Relaxed structures from a DFT study of As on Si's site at the Si core of the basal 90° Shockley partial in SiC (P63mc)

They can include metastable forms and reference structures, such as a clean host or a free molecule. Learned potentials proposed many of the starting structures, and made any amorphous part.

The defect in the dipole's cell (AsC448Si447, net moment 1 μB), relaxed in r2SCAN:
896
Lattice="19.5527 -20.1928 -1.5565 17.7566 20.1928 1.5522 0 0 12.3107" pbc="T T T"
Si 8.973 -2.386 -0.184
C 8.889 -5.504 -0.063
C 17.582 -17.964 -0.018
Si 19.373 -17.342 -0.012
C 19.457 -15.448 -0.012
Si 15.944 -14.793 -0.014
Si 21.245 -14.823 -0.012
C 15.973 -12.902 -0.013
C 21.285 -12.921 -0.013
Si 14.21 -12.271 -0.014
Si 19.514 -12.287 -0.012
Si 24.854 -12.309 -0.019
C 14.206 -10.398 -0.013
C 19.521 -10.395 -0.011
C 24.866 -10.398 -0.013
Si 12.43 -9.788 -0.015
Si 17.743 -9.765 -0.011
Si 23.084 -9.756 -0.011
Si 28.433 -9.759 -0.015
C 12.411 -7.915 -0.019
C 17.72 -7.872 -0.009
C 23.076 -7.845 -0.007
C 28.442 -7.83 -0.008
Si 8.883 -7.353 -0.036
Si 14.171 -7.281 -0.011
Si 19.489 -7.241 -0.007
Si 24.858 -7.198 -0.006
Si 30.234 -7.204 -0.017
C 14.128 -5.405 -0.007
C 19.435 -5.351 -0.003
C 24.829 -5.286 0.001
C 30.26 -5.286 -0.021
Si 10.643 -4.887 -0.018
Si 5.408 -4.813 -0.022
Si 15.873 -4.748 -0.003
Si 21.199 -4.707 -0.003
Si 32.082 -4.689 -0.013
Si 26.62 -4.618 0.028
C 10.651 -3.056 -0.007
C 5.49 -2.927 -0.019
C 15.771 -2.857 0.006
C 21.082 -2.813 -0.003
C 32.165 -2.783 -0.02
Si 13.986 -2.254 0.006
Si 3.79 -2.239 0.009
Si 19.262 -2.199 0.001
Si 24.647 -2.136 0.018
Si 30.377 -2.106 -0.034
C 13.782 -0.366 0.031
C 19.05 -0.314 0.004
C 36.013 -0.303 -0.011
C 26.565 -2.684 0.076
C 4.055 -0.346 0.07
Si 5.932 0.243 0.122
Si 11.989 0.229 0.073
Si 27.286 0.583 0.242
Si 9.405 0.205 1.202
C 8.071 -3.028 1.363
C 8.967 2.096 1.414
C 20.234 -17.98 1.53
C 22.121 -15.466 1.528
C 16.809 -15.431 1.524
Si 23.921 -14.851 1.521
Si 18.587 -14.808 1.525
C 13.328 -12.88 1.525
C 18.625 -12.912 1.526
C 23.955 -12.939 1.522
Si 16.859 -12.28 1.525
Si 22.18 -12.295 1.525
C 11.55 -10.409 1.525
C 16.861 -10.397 1.527
C 22.191 -10.394 1.528
C 27.54 -10.407 1.523
Si 9.773 -9.807 1.522
Si 15.085 -9.774 1.526
Si 20.409 -9.762 1.529
Si 25.761 -9.754 1.526
C 9.764 -7.943 1.51
C 15.063 -7.892 1.526
C 20.391 -7.862 1.532
C 25.762 -7.831 1.532
Si 11.529 -7.324 1.526
Si 16.824 -7.256 1.53
Si 22.166 -7.226 1.533
Si 27.548 -7.185 1.535
C 6.256 -5.457 1.515
C 11.508 -5.463 1.53
C 16.771 -5.371 1.535
C 22.117 -5.331 1.537
C 27.554 -5.264 1.546
Si 8.029 -4.877 1.457
Si 13.24 -4.786 1.531
Si 18.525 -4.726 1.536
Si 23.89 -4.678 1.539
Si 29.381 -4.649 1.531
C 2.889 -2.872 1.54
C 13.166 -2.896 1.544
C 18.41 -2.833 1.541
C 23.771 -2.783 1.543
C 29.446 -2.75 1.527
Si 6.372 -2.358 1.526
Si 11.394 -2.31 1.528
Si 16.607 -2.216 1.546
Si 21.933 -2.175 1.541
Si 33.118 -2.172 1.522
C 1.346 -0.317 1.548
C 21.678 -0.294 1.541
C 33.364 -0.279 1.494
Si 19.883 0.327 1.547
Si 35.164 0.337 1.52
As 25.222 0.441 1.465
Si 29.936 0.402 1.502
C 3.354 2.194 1.549
C 19.723 2.22 1.547
C 30.091 2.297 1.544
Si 5.183 2.797 1.543
Si 10.752 2.758 1.517
Si 16.152 2.822 1.549
Si 21.468 2.863 1.548
Si 31.865 2.898 1.536
C 5.25 4.698 1.535
C 10.688 4.661 1.532
C 16.067 4.712 1.545
C 21.397 4.747 1.547
C 31.927 4.784 1.538
Si 7.057 5.309 1.509
Si 12.469 5.316 1.541
Si 17.838 5.355 1.545
Si 28.434 5.465 1.541
C 7.078 7.23 1.527
C 12.444 7.227 1.542
C 17.798 7.25 1.544
C 23.12 7.278 1.546
C 28.428 7.327 1.539
Si 10.655 7.855 1.538
Si 16.013 7.87 1.544
Si 21.342 7.885 1.545
Si 26.652 7.916 1.545
C 10.658 9.774 1.542
C 16.007 9.765 1.544
C 21.329 9.763 1.542
C 26.644 9.777 1.537
Si 14.229 10.403 1.544
Si 19.558 10.395 1.543
Si 24.867 10.382 1.539
C 24.866 12.25 1.534
C 14.252 12.309 1.546
C 19.572 12.286 1.544
Si 16.04 12.93 1.546
Si 21.347 12.898 1.541
C 16.096 14.824 1.547
C 21.389 14.78 1.542
Si 17.892 15.449 1.548
Si 16.257 17.995 1.549
Si 27.647 -2.074 1.591
C 11.153 -0.421 1.594
C 16.387 -0.331 1.563
Si 3.153 0.302 1.566
Si 14.567 0.285 1.586
C 14.38 2.178 1.553
C 24.939 2.374 1.555
Si 26.688 3.004 1.59
C 26.67 4.852 1.565
Si 23.148 5.398 1.55
C 18.006 17.346 1.553
C 28.156 -0.212 1.679
C 6.745 -0.523 1.758
C 8.277 -0.527 2.472
Si 8.807 -2.357 2.906
Si 8.882 -7.34 3.045
C 8.878 -5.48 3.02
Si 10.617 -4.831 3.05
C 30.818 -0.245 3
Si 32.563 0.362 3.043
Si 7.942 2.72 2.972
C 7.955 4.643 3.026
C 17.577 -17.964 3.061
Si 19.369 -17.341 3.066
C 19.454 -15.448 3.065
Si 15.952 -14.781 3.063
Si 21.243 -14.822 3.065
C 15.978 -12.897 3.065
C 21.283 -12.92 3.064
Si 14.21 -12.275 3.066
Si 19.512 -12.288 3.065
Si 24.856 -12.311 3.058
C 14.207 -10.403 3.065
C 19.52 -10.396 3.067
C 24.867 -10.399 3.065
Si 12.433 -9.793 3.063
Si 17.742 -9.766 3.067
Si 23.085 -9.756 3.067
Si 28.433 -9.759 3.065
C 12.418 -7.925 3.059
C 17.719 -7.874 3.069
C 23.076 -7.845 3.071
C 28.442 -7.829 3.074
Si 14.173 -7.283 3.064
Si 19.488 -7.242 3.071
Si 24.858 -7.199 3.071
Si 30.234 -7.203 3.074
C 14.132 -5.406 3.066
C 19.432 -5.352 3.075
C 24.829 -5.288 3.075
C 30.261 -5.285 3.081
Si 5.409 -4.819 3.064
Si 15.872 -4.746 3.074
Si 21.197 -4.709 3.076
Si 32.087 -4.695 3.072
Si 26.617 -4.614 3.074
C 5.496 -2.941 3.072
C 10.574 -2.936 3.058
C 15.768 -2.852 3.082
C 21.075 -2.816 3.08
C 32.18 -2.8 3.073
C 26.559 -2.676 3.073
Si 3.785 -2.248 3.079
Si 13.977 -2.247 3.088
Si 19.259 -2.199 3.082
Si 24.65 -2.133 3.072
Si 30.409 -2.108 3.062
C 3.973 -0.35 3.108
C 13.696 -0.365 3.143
C 19.036 -0.315 3.081
C 24.266 -0.278 3.116
C 36.003 -0.302 3.07
Si 5.766 0.24 3.145
Si 0.506 0.321 3.09
Si 17.24 0.311 3.091
Si 22.498 0.351 3.084
C 6.069 2.131 3.067
C 11.661 2.121 3.088
C 17.067 2.204 3.086
C 22.349 2.242 3.089
C 32.713 2.257 3.069
C 27.534 2.385 3.136
Si 2.489 2.831 3.091
Si 13.452 2.783 3.092
Si 18.822 2.842 3.085
Si 24.071 2.912 3.11
Si 34.488 2.872 3.072
Si 29.284 3.002 3.083
C 13.377 4.682 3.082
C 18.74 4.73 3.084
C 24.035 4.787 3.095
C 29.304 4.854 3.076
Si 9.759 5.28 3.066
Si 15.157 5.335 3.085
Si 20.5 5.372 3.085
Si 25.785 5.442 3.102
Si 31.074 5.439 3.077
C 9.758 7.209 3.076
C 15.122 7.239 3.083
C 20.463 7.26 3.083
C 25.77 7.309 3.087
Si 7.978 7.864 3.07
Si 13.333 7.861 3.082
Si 18.683 7.877 3.083
Si 23.995 7.901 3.084
Si 29.312 7.921 3.079
C 13.332 9.768 3.083
C 18.672 9.764 3.082
C 23.984 9.768 3.079
Si 11.553 10.42 3.081
Si 16.899 10.399 3.083
Si 22.211 10.389 3.081
C 11.569 12.344 3.085
C 16.919 12.297 3.084
C 22.217 12.269 3.08
Si 18.7 12.917 3.083
Si 23.99 12.867 3.073
Si 13.367 12.952 3.083
C 18.754 14.807 3.085
C 13.412 14.852 3.084
Si 20.539 15.427 3.084
Si 15.222 15.468 3.085
C 15.329 17.366 3.086
Si 18.912 17.979 3.093
Si 11.819 0.22 3.189
Si 27.857 0.567 3.407
Si 8.339 0.213 4.294
C 8.057 -3.007 4.496
Si 29.96 0.538 4.455
C 8.796 2.082 4.503
C 20.233 -17.978 4.604
Si 22.039 -17.359 4.609
C 22.121 -15.464 4.602
C 16.807 -15.434 4.602
Si 18.586 -14.809 4.604
Si 23.92 -14.849 4.596
C 13.324 -12.888 4.604
C 18.624 -12.913 4.605
C 23.954 -12.938 4.597
Si 16.858 -12.28 4.605
Si 22.179 -12.295 4.602
C 11.55 -10.41 4.601
C 16.86 -10.397 4.606
C 22.191 -10.394 4.605
C 27.539 -10.409 4.6
Si 9.774 -9.808 4.596
Si 15.085 -9.773 4.604
Si 20.409 -9.761 4.606
Si 25.761 -9.753 4.604
C 9.765 -7.945 4.583
C 15.062 -7.89 4.604
C 20.391 -7.861 4.609
C 25.76 -7.83 4.61
Si 11.528 -7.322 4.589
Si 16.823 -7.255 4.608
Si 22.167 -7.225 4.61
Si 27.543 -7.176 4.613
C 6.257 -5.463 4.597
C 11.506 -5.457 4.583
C 16.77 -5.371 4.612
C 22.12 -5.33 4.615
C 27.532 -5.241 4.623
Si 8.02 -4.868 4.556
Si 13.247 -4.797 4.605
Si 18.524 -4.726 4.615
Si 23.897 -4.677 4.618
Si 29.337 -4.601 4.606
C 2.892 -2.866 4.62
C 13.18 -2.917 4.616
C 18.407 -2.833 4.621
C 23.793 -2.782 4.622
C 29.333 -2.627 4.599
Si 11.414 -2.364 4.628
Si 6.376 -2.299 4.608
Si 16.608 -2.216 4.622
Si 21.935 -2.173 4.618
Si 33.128 -2.173 4.603
C 1.361 -0.317 4.638
C 16.4 -0.331 4.63
C 21.648 -0.297 4.612
C 33.362 -0.281 4.598
Si 14.592 0.287 4.644
Si 19.867 0.325 4.622
Si 35.161 0.337 4.611
Si 25.087 0.377 4.632
C 3.369 2.188 4.633
C 14.396 2.181 4.626
C 19.714 2.219 4.624
C 24.959 2.277 4.637
C 30.141 2.389 4.611
Si 10.682 2.685 4.6
Si 5.203 2.782 4.627
Si 16.159 2.825 4.625
Si 21.458 2.863 4.625
Si 31.893 2.936 4.61
C 10.655 4.62 4.611
C 5.257 4.688 4.615
C 16.071 4.714 4.623
C 21.393 4.749 4.624
C 26.663 4.832 4.643
C 31.942 4.809 4.614
Si 7.064 5.295 4.588
Si 12.452 5.296 4.618
Si 17.84 5.356 4.623
Si 23.142 5.41 4.625
Si 28.428 5.448 4.625
C 7.081 7.223 4.605
C 12.436 7.216 4.619
C 17.8 7.251 4.622
C 23.116 7.285 4.622
C 28.427 7.316 4.619
Si 10.653 7.856 4.615
Si 16.014 7.87 4.621
Si 21.34 7.888 4.622
Si 26.652 7.913 4.623
C 10.658 9.774 4.619
C 16.007 9.765 4.621
C 21.328 9.765 4.62
C 26.644 9.774 4.614
Si 14.23 10.405 4.621
Si 19.557 10.395 4.621
Si 24.869 10.383 4.616
C 14.251 12.312 4.622
C 19.571 12.285 4.622
C 24.867 12.254 4.611
Si 16.041 12.931 4.622
Si 21.346 12.897 4.62
C 16.096 14.825 4.624
C 21.388 14.778 4.621
Si 17.892 15.451 4.625
C 18.005 17.349 4.63
Si 16.254 17.995 4.626
Si 27.371 -2.059 4.666
C 6.593 -0.403 4.687
Si 3.18 0.298 4.665
Si 26.67 2.971 4.667
C 11.023 -0.534 4.838
C 26.875 -0.228 4.773
C 9.481 -0.554 5.514
Si 8.973 -2.386 5.971
C 17.582 -17.965 6.136
Si 19.373 -17.342 6.143
C 19.457 -15.449 6.142
Si 15.942 -14.794 6.14
Si 21.245 -14.824 6.143
C 15.972 -12.904 6.142
C 21.285 -12.921 6.142
Si 14.208 -12.273 6.141
Si 19.514 -12.288 6.143
Si 24.854 -12.31 6.136
C 14.205 -10.4 6.141
C 19.521 -10.396 6.144
C 24.866 -10.398 6.142
Si 12.43 -9.789 6.14
Si 17.743 -9.765 6.144
Si 23.084 -9.756 6.145
Si 28.433 -9.76 6.14
C 12.411 -7.915 6.136
C 17.719 -7.873 6.146
C 23.075 -7.846 6.149
C 28.442 -7.83 6.146
Si 8.883 -7.353 6.119
Si 14.17 -7.281 6.144
Si 19.488 -7.242 6.149
Si 30.234 -7.204 6.137
C 8.889 -5.504 6.092
C 14.128 -5.405 6.148
C 30.26 -5.287 6.132
Si 10.643 -4.887 6.137
Si 5.408 -4.813 6.133
Si 32.081 -4.688 6.141
C 10.651 -3.056 6.148
C 5.49 -2.927 6.136
C 32.163 -2.783 6.134
Si 30.375 -2.106 6.119
C 24.22 -0.267 6.134
C 36.013 -0.303 6.144
C 30.646 -0.215 6.063
Si 22.474 0.346 6.146
Si 32.498 0.372 6.114
C 11.688 2.122 6.144
C 32.701 2.257 6.147
Si 7.953 2.723 6.091
C 7.958 4.646 6.126
Si 9.759 5.284 6.145
Si 7.978 7.864 6.147
Si 24.858 -7.2 6.151
C 19.433 -5.352 6.153
C 24.828 -5.29 6.159
Si 15.873 -4.748 6.152
Si 21.197 -4.708 6.154
Si 26.617 -4.617 6.185
C 15.771 -2.857 6.161
C 21.076 -2.814 6.158
C 26.559 -2.682 6.241
Si 13.986 -2.253 6.162
Si 3.79 -2.239 6.165
Si 19.258 -2.198 6.161
Si 24.634 -2.121 6.18
C 13.782 -0.366 6.187
C 4.055 -0.346 6.225
C 19.037 -0.314 6.17
Si 11.989 0.229 6.229
Si 0.501 0.323 6.164
Si 17.231 0.31 6.177
C 6.099 2.14 6.183
C 17.064 2.204 6.168
C 22.344 2.243 6.159
C 27.516 2.356 6.216
Si 13.464 2.795 6.156
Si 18.822 2.841 6.166
Si 24.064 2.93 6.159
Si 29.27 2.947 6.165
Si 34.484 2.868 6.153
C 13.382 4.689 6.158
C 18.74 4.729 6.163
C 24.029 4.799 6.158
C 29.295 4.82 6.162
Si 15.16 5.339 6.159
Si 20.501 5.371 6.164
Si 25.784 5.442 6.176
Si 31.066 5.426 6.155
C 9.759 7.211 6.153
C 15.124 7.24 6.16
C 20.464 7.26 6.162
C 25.77 7.309 6.164
Si 13.334 7.86 6.157
Si 18.683 7.877 6.161
Si 23.994 7.901 6.161
Si 29.312 7.921 6.156
C 13.334 9.766 6.158
C 18.672 9.764 6.16
C 23.984 9.768 6.156
Si 11.555 10.416 6.158
Si 16.899 10.399 6.16
Si 22.211 10.388 6.158
C 11.574 12.334 6.162
C 16.919 12.297 6.161
C 22.217 12.268 6.157
Si 13.369 12.949 6.163
Si 18.7 12.918 6.161
Si 23.991 12.865 6.152
C 13.417 14.849 6.165
C 18.754 14.808 6.163
Si 20.539 15.429 6.162
Si 15.225 15.466 6.164
C 15.335 17.365 6.166
Si 18.914 17.98 6.173
Si 5.932 0.243 6.277
Si 27.167 0.539 6.503
Si 9.404 0.204 7.358
C 8.071 -3.028 7.518
Si 8.029 -4.877 7.612
C 33.363 -0.28 7.647
Si 25.081 0.531 7.572
C 8.967 2.096 7.569
C 20.234 -17.98 7.685
C 22.121 -15.466 7.683
C 16.81 -15.431 7.678
Si 23.921 -14.851 7.677
Si 18.587 -14.808 7.68
C 13.328 -12.88 7.68
C 18.625 -12.912 7.681
C 23.955 -12.939 7.677
Si 16.859 -12.28 7.68
Si 22.18 -12.295 7.681
C 11.55 -10.408 7.679
C 16.861 -10.397 7.681
C 22.191 -10.395 7.683
C 27.54 -10.408 7.678
Si 9.773 -9.807 7.677
Si 15.085 -9.774 7.681
Si 20.409 -9.762 7.684
Si 25.761 -9.755 7.681
C 9.764 -7.942 7.666
C 15.062 -7.892 7.681
C 20.39 -7.862 7.687
C 25.762 -7.833 7.687
Si 11.529 -7.324 7.681
Si 16.823 -7.256 7.685
Si 22.166 -7.227 7.688
Si 27.549 -7.188 7.689
C 6.256 -5.457 7.67
C 11.508 -5.463 7.685
C 16.77 -5.371 7.69
C 22.117 -5.332 7.692
C 27.557 -5.268 7.7
Si 13.24 -4.786 7.686
Si 18.524 -4.727 7.693
Si 23.89 -4.678 7.696
Si 29.385 -4.655 7.685
C 2.889 -2.872 7.695
C 13.165 -2.896 7.7
C 18.407 -2.834 7.699
C 23.772 -2.784 7.703
C 29.455 -2.758 7.683
Si 6.372 -2.358 7.681
Si 11.394 -2.31 7.683
Si 16.606 -2.216 7.704
Si 21.934 -2.177 7.699
Si 33.118 -2.172 7.677
C 11.153 -0.421 7.75
C 1.346 -0.317 7.703
C 16.385 -0.331 7.723
C 21.686 -0.294 7.704
Si 3.153 0.302 7.721
Si 14.566 0.285 7.744
Si 19.887 0.327 7.708
Si 35.164 0.337 7.674
Si 29.932 0.395 7.662
C 3.355 2.194 7.705
C 14.38 2.178 7.709
C 19.724 2.22 7.704
C 30.087 2.289 7.702
C 24.913 2.384 7.709
Si 5.183 2.797 7.699
Si 10.752 2.758 7.672
Si 16.152 2.822 7.706
Si 21.468 2.863 7.702
Si 31.862 2.895 7.691
Si 26.665 2.992 7.748
C 5.25 4.698 7.69
C 10.688 4.661 7.687
C 16.067 4.713 7.701
C 21.397 4.748 7.703
C 26.667 4.847 7.722
C 31.924 4.781 7.693
Si 7.057 5.308 7.664
Si 12.469 5.316 7.696
Si 17.838 5.355 7.701
Si 23.147 5.402 7.706
Si 28.428 5.459 7.697
C 7.078 7.23 7.682
C 12.444 7.227 7.697
C 17.798 7.25 7.7
C 23.119 7.281 7.701
C 28.427 7.324 7.694
Si 10.655 7.855 7.694
Si 16.013 7.87 7.7
Si 21.342 7.886 7.7
Si 26.652 7.917 7.699
C 10.658 9.773 7.697
C 16.007 9.765 7.699
C 21.329 9.764 7.698
C 26.644 9.777 7.691
Si 14.229 10.403 7.699
Si 19.558 10.395 7.699
Si 24.867 10.382 7.694
C 24.865 12.25 7.69
C 14.252 12.309 7.701
C 19.572 12.286 7.699
Si 16.04 12.93 7.701
Si 21.347 12.898 7.697
C 16.096 14.824 7.702
C 21.389 14.78 7.697
Si 17.892 15.449 7.703
C 18.005 17.346 7.708
Si 16.257 17.995 7.704
Si 27.661 -2.092 7.751
C 6.745 -0.523 7.913
C 28.162 -0.238 7.858
C 8.276 -0.527 8.627
Si 8.807 -2.357 9.061
Si 7.942 2.719 9.127
C 17.578 -17.963 9.216
Si 19.369 -17.341 9.221
C 19.455 -15.447 9.22
Si 15.954 -14.78 9.218
Si 21.243 -14.822 9.22
C 15.98 -12.895 9.22
C 21.284 -12.92 9.22
Si 14.212 -12.273 9.22
Si 19.512 -12.287 9.221
Si 24.856 -12.312 9.214
C 14.208 -10.401 9.22
C 19.52 -10.396 9.223
C 24.867 -10.399 9.22
Si 12.433 -9.793 9.218
Si 17.742 -9.766 9.222
Si 23.085 -9.757 9.222
Si 28.433 -9.759 9.22
C 12.418 -7.925 9.214
C 17.719 -7.874 9.224
C 23.076 -7.846 9.226
C 28.442 -7.831 9.229
Si 8.882 -7.34 9.2
Si 14.173 -7.283 9.219
Si 19.488 -7.242 9.226
Si 24.859 -7.201 9.226
Si 30.235 -7.205 9.23
C 8.878 -5.48 9.175
C 14.131 -5.406 9.221
C 19.433 -5.353 9.231
C 24.832 -5.292 9.229
C 30.263 -5.289 9.237
Si 5.409 -4.819 9.22
Si 10.617 -4.831 9.205
Si 15.872 -4.746 9.229
Si 21.197 -4.709 9.232
Si 32.088 -4.696 9.227
Si 26.622 -4.622 9.229
C 5.496 -2.941 9.228
C 10.574 -2.936 9.213
C 15.767 -2.853 9.239
C 21.077 -2.817 9.237
C 32.184 -2.801 9.229
C 26.573 -2.69 9.226
Si 3.785 -2.248 9.235
Si 13.977 -2.247 9.244
Si 19.26 -2.201 9.238
Si 24.684 -2.119 9.207
Si 30.414 -2.11 9.218
C 19.045 -0.316 9.241
C 36.004 -0.302 9.225
C 24.415 -0.236 9.174
C 30.822 -0.248 9.157
Si 0.506 0.321 9.245
Si 17.244 0.311 9.249
Si 22.558 0.358 9.218
Si 32.567 0.362 9.199
C 6.069 2.131 9.222
C 11.661 2.12 9.243
C 17.07 2.204 9.243
C 22.357 2.245 9.244
C 32.715 2.257 9.223
Si 2.489 2.831 9.246
Si 13.452 2.783 9.248
Si 18.826 2.842 9.241
Si 34.489 2.872 9.226
Si 29.282 3.001 9.237
C 7.955 4.642 9.182
C 13.377 4.682 9.238
C 18.742 4.729 9.24
C 29.304 4.854 9.231
Si 9.759 5.28 9.221
Si 15.157 5.336 9.24
Si 20.502 5.372 9.241
Si 31.074 5.439 9.232
C 9.759 7.209 9.231
C 15.122 7.239 9.239
C 20.464 7.26 9.239
C 25.771 7.314 9.242
Si 7.979 7.864 9.225
Si 13.333 7.861 9.238
Si 18.684 7.877 9.238
Si 23.994 7.903 9.24
Si 29.313 7.922 9.233
C 13.332 9.768 9.238
C 18.672 9.764 9.238
C 23.983 9.769 9.234
Si 11.553 10.42 9.236
Si 16.899 10.399 9.238
Si 22.211 10.389 9.236
C 11.569 12.344 9.239
C 16.919 12.297 9.239
C 22.217 12.269 9.235
Si 18.7 12.917 9.239
Si 23.99 12.868 9.228
Si 13.367 12.952 9.238
C 18.754 14.807 9.241
C 13.412 14.852 9.238
Si 20.539 15.427 9.239
Si 15.222 15.467 9.24
C 15.329 17.366 9.24
Si 18.912 17.979 9.248
C 3.973 -0.35 9.264
C 13.695 -0.366 9.3
Si 5.766 0.24 9.301
Si 11.818 0.22 9.345
C 27.532 2.376 9.29
Si 24.074 2.929 9.258
C 24.033 4.801 9.255
Si 25.784 5.449 9.255
Si 27.89 0.559 9.561
Si 8.338 0.213 10.449
Si 29.975 0.544 10.618
C 9.765 -7.944 10.739
Si 11.528 -7.322 10.744
C 11.506 -5.458 10.738
Si 8.02 -4.868 10.711
C 8.057 -3.007 10.652
C 8.795 2.082 10.659
Si 7.064 5.295 10.743
C 20.233 -17.978 10.759
Si 22.039 -17.359 10.764
C 22.121 -15.464 10.758
C 16.808 -15.433 10.758
Si 18.587 -14.809 10.76
Si 23.92 -14.849 10.752
C 13.328 -12.882 10.759
C 18.625 -12.912 10.76
C 23.954 -12.938 10.752
Si 16.859 -12.279 10.76
Si 22.179 -12.295 10.758
C 11.551 -10.408 10.757
C 16.86 -10.396 10.762
C 22.191 -10.394 10.761
C 27.539 -10.409 10.755
Si 9.774 -9.807 10.752
Si 15.085 -9.773 10.759
Si 20.409 -9.761 10.762
Si 25.761 -9.754 10.759
C 15.062 -7.889 10.76
C 20.392 -7.86 10.764
C 25.761 -7.83 10.765
Si 16.823 -7.256 10.763
Si 22.169 -7.224 10.765
Si 27.545 -7.179 10.768
C 6.257 -5.463 10.752
C 16.77 -5.371 10.768
C 22.124 -5.327 10.769
C 27.536 -5.245 10.778
Si 13.246 -4.798 10.761
Si 18.524 -4.727 10.77
Si 23.902 -4.672 10.766
Si 29.342 -4.606 10.762
C 2.892 -2.866 10.775
C 13.179 -2.918 10.772
C 18.408 -2.835 10.775
C 23.808 -2.769 10.76
C 29.342 -2.633 10.755
Si 11.413 -2.364 10.783
Si 6.376 -2.299 10.764
Si 16.608 -2.217 10.778
Si 21.949 -2.176 10.768
Si 33.129 -2.173 10.759
Si 27.393 -2.071 10.811
C 6.593 -0.403 10.843
C 1.361 -0.317 10.793
C 16.401 -0.331 10.785
C 21.703 -0.295 10.753
C 33.366 -0.281 10.752
Si 3.18 0.298 10.82
Si 14.592 0.287 10.8
Si 19.894 0.326 10.769
Si 35.163 0.338 10.766
Si 25.143 0.395 10.769
C 3.369 2.188 10.788
C 14.397 2.181 10.782
C 19.723 2.219 10.78
C 24.968 2.286 10.788
C 30.151 2.395 10.763
Si 10.682 2.685 10.756
Si 5.203 2.782 10.782
Si 16.16 2.825 10.78
Si 21.466 2.862 10.78
Si 31.9 2.939 10.764
Si 26.677 2.989 10.812
C 10.655 4.62 10.767
C 5.257 4.687 10.77
C 16.072 4.714 10.778
C 21.396 4.748 10.78
C 26.667 4.844 10.794
C 31.946 4.812 10.768
Si 12.452 5.296 10.773
Si 17.84 5.356 10.778
Si 23.144 5.412 10.784
Si 28.432 5.455 10.779
C 7.081 7.223 10.76
C 12.436 7.216 10.774
C 17.8 7.251 10.777
C 23.117 7.287 10.78
C 28.429 7.321 10.774
Si 10.653 7.856 10.77
Si 16.014 7.87 10.777
Si 21.34 7.888 10.778
Si 26.653 7.916 10.778
C 10.658 9.774 10.774
C 16.007 9.765 10.776
C 21.328 9.765 10.775
C 26.644 9.775 10.77
Si 14.23 10.405 10.776
Si 19.557 10.395 10.776
Si 24.868 10.384 10.772
C 14.251 12.312 10.777
C 19.571 12.285 10.777
C 24.867 12.254 10.767
Si 16.041 12.93 10.778
Si 21.346 12.897 10.775
C 16.096 14.825 10.779
C 21.388 14.778 10.776
Si 17.892 15.451 10.78
C 18.005 17.349 10.785
Si 16.254 17.995 10.781
C 26.912 -0.242 10.908
C 11.022 -0.534 10.993
C 9.481 -0.554 11.67
C 30.659 -0.216 12.22
Si 7.953 2.723 12.246
C 24.243 -0.278 12.264
Si 0.501 0.323 12.319
Si 17.237 0.31 12.326
Si 22.493 0.351 12.306
Si 32.505 0.372 12.27
C 6.099 2.14 12.338
C 11.688 2.122 12.299
C 17.067 2.203 12.322
C 22.353 2.242 12.319
C 32.704 2.258 12.303
Si 13.464 2.795 12.311
Si 18.824 2.84 12.32
Si 24.075 2.921 12.308
Si 34.486 2.869 12.308
Si 29.293 2.971 12.314
C 7.958 4.646 12.281
C 13.382 4.689 12.313
C 18.741 4.728 12.318
C 24.035 4.793 12.318
C 29.306 4.838 12.316
Si 9.759 5.284 12.301
Si 15.16 5.339 12.314
Si 20.501 5.371 12.318
Si 25.786 5.444 12.329
Si 31.074 5.435 12.31
C 9.759 7.211 12.308
C 15.124 7.24 12.315
C 20.464 7.26 12.317
C 25.771 7.31 12.319
Si 7.979 7.864 12.302
Si 13.334 7.86 12.312
Si 18.683 7.877 12.317
Si 23.995 7.902 12.317
Si 29.314 7.924 12.311
C 13.334 9.766 12.313
C 18.672 9.764 12.316
C 23.984 9.769 12.312
Si 11.555 10.415 12.314
Si 16.899 10.399 12.316
Si 22.211 10.389 12.314
C 11.574 12.333 12.318
C 16.918 12.297 12.317
C 22.217 12.268 12.313
Si 13.369 12.949 12.318
Si 18.7 12.918 12.316
Si 23.991 12.865 12.307
C 13.418 14.848 12.321
C 18.754 14.808 12.318
Si 20.539 15.429 12.317
Si 15.225 15.466 12.319
C 15.336 17.364 12.321
Si 18.914 17.98 12.328
C 27.541 2.398 12.354
